Simulation summary

N on Si's site with added H near the interface of pseudomorphic Si0.75Ge0.25 on Si(001) (7.2 Å into the Si from interface 1) was studied in r2SCAN meta-GGA (remark: one site in one model; not checked against measurements), where its binding energy (positive if bound) relative to interstitial H 6.8 Å into the Si (Fermi level at the VBM of Si0.75Ge0.25) equals 1.90 eV, its binding energy (positive if bound) relative to interstitial H 6.8 Å into the Si (Fermi level at mid-gap of Si0.75Ge0.25) equals 2.19 eV and its binding energy (positive if bound) relative to interstitial H 6.8 Å into the Si (Fermi level at the CBM of Si0.75Ge0.25) equals 1.78 eV.